Computed values

dissociation of adsorbed CH2CN(CH2)CH2 into adsorbed CH2CNCH2 and CH2 on the Si-terminated NiSi2(111) surface; optB88-vdW//rev-vdW-DF2 (remark: not checked against measurements); reaction energy for separately adsorbed reactants and products 0.64 eV
bare NiAl (110) substrate, C atom (bonded to 2 H and 2 C) of intact adsorbed CpH, at a coverage of 1.08/nm²; r²SCAN ΔSCF on r²SCAN+rVV10 geometries (remark: its lab check passed, but had no case like this); EB(C 1s) (EF = 0, calibrated to one experimental line) 284.88 eV
decomposition of surface-bound CCO to surface-bound C2 and oxygen adatom on Ru(10-11); harmonic transition-state theory on optB88-vdW//rev-vdW-DF2 (remark: the same calculation in rev-vdW-DF2 missed its lab check on barriers); log10 of the forward rate coefficient in s⁻¹ at 200 °C -3.7; log10 of the forward rate coefficient in s⁻¹ at 300 °C -0.9; log10 of the forward rate coefficient in s⁻¹ at 400 °C 1.0; log10(k_rev/s⁻¹) at 300 °C, per site at unit coverages -1.0
Cu diffusion along the Σ9 (221)[1-10] STGB in fcc Au; RPBE (remark: the same calculation in r2SCAN missed its lab check); substitutional Cu energy relative to the most stable Cu site there 0.00 eV; energy of the Cu_Au–v_Au pair above the most favourable Cu configuration there 0.29 eV; energy penalty for Cu as an interstitial or interstitialcy relative to its most stable state there 0.24 eV
Co/Co(2 ML)/Cu(111) (single adatom, pseudomorphic film); r²SCAN+rVV10 (remark: not checked against measurements; the added element's arrangement is assumed); minimum activation energy for surface diffusion by hopping 0.071 eV
bare molybdenum(110), inhibitor layer of phenol (bound by phenol → C6H5O* + ½ H2), surface cell area 1.54 nm²; optB88-vdW//r²SCAN+rVV10 (remark: r2SCAN+rVV10 missed its lab check on layers' densities and losses); stepwise reaction energy per added molecule for a coverage increase from 0 to 0.7 molecules/nm² -2.85 eV; stepwise reaction energy per added molecule for a coverage increase from 0.7 to 1.3 molecules/nm² -2.90 eV; stepwise reaction energy per added molecule for a coverage increase from 1.3 to 2 molecules/nm² -3.54 eV; stepwise reaction energy per added molecule for a coverage increase from 2 to 2.6 molecules/nm² -2.60 eV
CH3C(CH)NH2 adsorbed on the Co(0001) surface; optB88-vdW//rev-vdW-DF2 (remark: the same calculation in rev-vdW-DF2 missed its lab check); ΔE_form with CH4, NH3 and H2 gases as the energy reference 2.15 eV
p(2×2)-O/Ir(111) (0.25 ML, fcc hollow), Mo atom (in C5MoO5; bonded to 3 C and 2 O, and to 3 Ir of the surface) of reacted Mo(CO)6 (split into C5MoO5 (on Ir and O) and CO (on Ir)), at a coverage of 0.98/nm²; r²SCAN+rVV10 (remark: other products may be lower); vertical position with respect to the top non-H surface atom prior to adsorption 1.2 Å
amorphous InGaZnO4 (a-InGaZnO4), Ga atom (bonded to 4 O; 2.33 Å from the defect) at interstitial H (charge -1; as a hydroxyl; nearest metals Ga at 2.3 Å, In at 2.4 Å, Ga at 2.4 Å, Ga at 2.6 Å and In at 3.0 Å); r²SCAN (remark: not checked against measurements; a learned potential made the glass; metals trap two of the electrons, and in HSE06 such forms are almost never as stable as charge +1; includes a lasting rearrangement of the glass; without the cell's charged background, about 0.2 eV higher per unit of positive charge; with the core hole its sign may differ); initial-state Ga 1s core-level binding energy shift relative to the Ga average in the defect-free film -0.07 eV; initial-state chemical shift of the Ga 1s XPS binding energy from the same atom's defect-free value 0.00 eV
the gas-phase reaction WO(NMe2)4 → W(O)H(NMe2)3 + MeN=CH2; transition-state theory on CCSD(T)//PBE0-D3(BJ) (remark: not checked against measurements); log10 of the high-pressure-limit rate constant in s⁻¹ at 200 °C -5.0; log10 of the high-pressure-limit rate constant in s⁻¹ at 300 °C -1.9; log10 of the high-pressure-limit rate constant in s⁻¹ at 400 °C 0.3
one Ag atom filling a single Al vacancy 2.5 Å beneath the Al/Sc-terminated (111) facet of Al3Sc; r²SCAN+rVV10 on rescaled rev-vdW-DF2 geometries (remark: the same calculation in rev-vdW-DF2 missed its lab check on pure metals); substitution energy E_sub (Ag on the Al site, elemental solid reference states) 0.55 eV; solute segregation energy (zero at the corresponding site 4.9 Å deep, negative where this site is more stable) 0.16 eV
fluorinated α-Al2O3(0001), θ(F) = 15.3 nm⁻², reaction Al(hfac)2* + F* → Al vacancy + AlF(hfac)2(g) at a top Al atom (originally bonded to 3 O and 3 F), 1.37 nm² supercell; r²SCAN+rVV10 (remark: not checked against measurements); energy cost of releasing the etch product from the surface into the gas phase 1.88 eV
W(110) with one W atom 2.2 Å below the surface replaced by Sb; rev-vdW-DF2; height h of Sb above the top atoms of the bare surface -2.14 Å; off-centre displacement of the antimony atom 0.02 Å; nearest Sb–W separation 2.78 Å; QTAIM charge of Sb -0.16 e; Δr_max (host atoms) 0.13 Å
gaseous Ge(OH)(dmap), name: (1-dimethylamino-2-propoxo)(hydroxo)germanium; ωB97M-V//ωB97X-D3(BJ) (remark: not checked against measurements; the ion is at best metastable; a dipole-bound anion wouldn't show in this basis); adiabatic EA (anion rearranges during geometry optimization) -0.32 eV
gas-phase dissociation Nb(OEt)3⁻ → Nb(OEt)2⁻ + OEt; ωB97M-V//ωB97X-D3(BJ) (remark: not checked against measurements; a structure keeps a stray imaginary mode; the ion is at best metastable); dissociation energy (T = 0 K) 3.61 eV
hydrogenated amorphous silicon-carbon alloy (a-SiC:H) with 42 at.% H (model composition Si40C44H60), reaction Si-H + HF → Si-F + H2 of one molecule with one Si-H bond, scissile bond 1.49 Å, one site picked for a low-lying TS, Si reaction center bound to H (1.49 Å), C (1.86 Å), C (1.90 Å) and C (1.92 Å), departing H bound to 1 Si; r²SCAN on r²SCAN+rVV10 geometries (remark: barely checked against measurements; the glass is a bond-switching model; probably about 0.2 eV too low, to judge by coupled cluster on molecules); E(TS) − E(free molecule) − E(empty glass) 0.91 eV; ETS − E(lowest state of the molecule beside the bond) 1.19 eV
single interstitial Na atom in a-LaAlO3, defect charge +1, EF at mid-gap, mean over cells (lowest-energy site in each); r²SCAN (remark: not checked against measurements; a learned potential made the glass); incorporation energy with respect to bulk Na -1.03 eV; E_sol vs. isolated Na atom -2.11 eV
the second transition state in the aqueous cleavage of the Si-Si bond of SiH2(OH)-SiH2PH2 (a cluster model of phosphorus-doped silicon) by OH⁻, 3 further explicit waters, etchant at 1 mol/L, associative path; at this point: Si-Si breaks; B3LYP-D4/C-PCM; r(Si–Si_leaving) 2.727 Å; imaginary-mode frequency νi (magnitude) 104 cm⁻¹
(Al, Cl) co-doped anatase TiO2 (2 Al_Ti + 2 Cl_O in 8 f.u.), most stable of the configurations tested, unstressed P-1 structure, axes as in ideal anatase with a ≤ b, single-domain constant-strain values at 0 K; GGA-PBEsol (remark: the same calculation in r2SCAN+rVV10 missed its lab check); directionally averaged static relative permittivity εr 16.0; static dielectric tensor component εaa 20.6; b-axis static dielectric constant 20.7; c-axis static κ 6.82
diamond-cubic Ge, substitutional N dopant (N_Ge), at the measured lattice, charge 0, spin 1/2, about C3v symmetry, nucleus: Ge with 4 Ge at 2.45 to 2.46 Å, 8.26 Å from the atom with the most spin, mean of 6 alike; r²SCAN on HSE06 geometries (remark: probably depends on the cell's size; sensitive to the k-mesh; rough, as it's sensitive to the k-mesh; the isotropic part lacks core polarization); isotropic hyperfine coupling A_iso of the ⁷³Ge nucleus -8.70 MHz; uniaxial part (A∥ − A_iso)/2 of the Ge-73 hyperfine tensor -0.23 MHz
Al(N(CH3)2)I* → AlI* + N(CH3)2* on the Al-terminated Al3Ti(110) surface; rev-vdW-DF2; r(Al···N) of the scissile bond in the transition structure 3.08 Å; TS imaginary mode frequency with a frozen slab (absolute value) 135 cm⁻¹; net charge on the adsorbate at the saddle point (Bader partitioning) -1.00 e; ZPE(TS) − ZPE(reactant state) -0.04 eV
the gas-phase reaction Ag(hfac)(thf) → Ag(hfac) + THF, hfac: hexafluoroacetylacetonato, thf: tetrahydrofuran; r²SCAN-D4//PBE0-D3(BJ) (remark: not checked against measurements); reaction enthalpy for bond cleavage at 298 K 87.1 kJ/mol
baddeleyite (ZrO2), C at an interstitial site (C_i), charge -1, spin 1/2, about C1 symmetry, nucleus: Zr with 7 O at 2.05 to 2.34 Å and 1 C at 2.47 Å, 2.47 Å from the atom with the most spin; r²SCAN on HSE06 geometries (remark: this charge is never the stable one; the isotropic part is numerically unsure by about 3 MHz; the isotropic part lacks core polarization; in a test radical the isotropic part was over 25% off the all-electron value); ⁹¹Zr isotropic hyperfine coupling constant 9.12 MHz
hydroxylated monoclinic HfO2(-111) with 2.3 × 10¹⁴ terminal and 2.3 × 10¹⁴ bridging OH cm⁻², after adsorbing 0.8 × 10¹⁴ HF cm⁻², 1.31 nm² supercell; HSE06//r²SCAN+rVV10; vacuum level offset between the modified and unmodified surfaces (modified minus unmodified), referenced to the bulk-like region of the slab 0.01 eV
AlSb (F-43m), Ni at an interstitial site (Ni_i), electrically neutral; HSE; distance between Ni and its 3 nearest Al neighbours 2.51 Å; force constant k of the Ni–Al stretch (3 nearest Al atoms) 1.3 eV/Å²; distance between Ni and its 3 nearest Sb neighbours 2.60 Å; force constant k of the Ni–Sb stretch (3 nearest Sb atoms) 2.6 eV/Å²
free-standing (001) nanosheet of β-Ga2O3 (C2/m) containing 6 layers of cations, indexed on a 12.2 × 3.0 × 5.8 Å cell, 2×1 cell, with 1 × (O replaced by 2 Cl) on each face per 37 Å² cell; r²SCAN+rVV10 (remark: not checked against measurements); surface formation energy (mean of both faces, relative to the crystal and free HCl and H2O at 0 K) 0.9 J m⁻²; energy relative to the bulk β (C2/m) phase and free HCl and H2O at 0 K 169.9 meV per cation; ΔE_rxn per O exchanged for 2 Cl (clean-slab reference, HCl consumed, H2O formed, negative if favored) -2.309 eV; magnitude of the vacuum-level step across the film 0.00 eV; change in ionization potential relative to the bare film (from the bulk VBM, averaged over both surfaces) -1.79 eV
the reaction Ru(acac)(CO)2* → Ru(acac)(CO)* + CO* on Al-terminated RuAl(100), acac: acetylacetonate; optB88-vdW//rev-vdW-DF2 (remark: the same calculation in rev-vdW-DF2 missed its lab check); forward activation barrier from the adsorbed reactant 1.55 eV
F-exchanged Si(111):Cl (one Cl per top Si atom) with 5.2 Cl per nm² converted to F, removal of one surface atom as SiF(g), 1.15 nm² supercell; r²SCAN+rVV10 (remark: not checked against measurements; an upper bound); ΔE_removal at the most favorable site found, with any ligands drawn from the surface 6.16 eV
gas-phase reaction SnH3(OSiMe3) → SnH2 + SiMe3(OH); ωB97M(2)//PBE0-D3(BJ) (remark: not checked against measurements); reaction enthalpy change, ΔH_rxn (298 K) 114.6 kJ/mol
Ti adatom on Al-terminated Cmmm Al2Ti(001), minimum-energy unreconstructed termination, axis convention a < b; r²SCAN + transition-state theory with r²SCAN vibrations (remark: this method missed its lab check on pure metals' adatoms; its lowest form is Ti on Al's site plus Al adatom; uses lower magnetic states in which it wasn't relaxed; this ideal face wouldn't be stable in equilibrium); decimal logarithm of the defect diffusivity in cm²/s for surface migration across [100] at 300 °C -16.6; log10 of the surface mass-transport diffusivity δD (cm³/s) at 100 °C across [100], stoichiometric crystal -44.2; log10 of the surface mass-transport diffusivity δD (cm³/s) at 300 °C across [100], stoichiometric crystal -31.8; log10 of the surface mass-transport diffusivity δD (cm³/s) at 400 °C across [100], stoichiometric crystal -28.4
AlMe3 adsorbed on a free monolayer of h-BN, not dissociated, surface concentration 0.74E14 cm-2; r²SCAN+rVV10 (remark: not checked against measurements; counts from the monomer, though the vapour can be largely dimers); adsorption energy E_ads (negative = exothermic) -0.59 eV
a shorted capacitor of polar (Pca21) ZrO2 (001) between N-ended VN(111) electrodes, 8 cation planes thick, rock-salt VN strained to fit the film, abrupt single-domain model, polarization counted from cubic fluorite; RPBE on r²SCAN+rVV10 geometries (remark: not checked against measurements; the electrode is strained by up to 5.0%; an electrode reconstructed); out-of-plane electric field Ez inside the film (negative if antiparallel to P) 2.7 MV/cm